## L11 NiCu (R-3m)
DFT (r2SCAN) results
CIELAB lightness L*: 84
CIE a*: 0.00
colour coordinate b*: 4
C* (CIELAB color): 4

## Sc6P5 (C2/m, no. 12)
DFT (r2SCAN) results
CIELAB lightness L*: 71
CIE a*: 0.00
colour coordinate b*: 0.00
C* (CIELAB color): 1

## ZrNbNiSi2 (C2/m, no. 12)
DFT (r2SCAN) results
CIELAB lightness L*: 75
CIE a*: 0.00
colour coordinate b*: 4
C* (CIELAB color): 4

## ScInO (R-3m)
DFT (r2SCAN) results
CIELAB lightness L*: 79
CIE a*: 3
colour coordinate b*: -5
C* (CIELAB color): 6